When MnNiP in P4/nmm is calculated with PBE, the density is 6.81 g/cm³, the energy above competing phases is 28 meV/atom, the cohesive energy is 4.57 eV/atom and the states at Fermi level is 0.73 per eV per atom.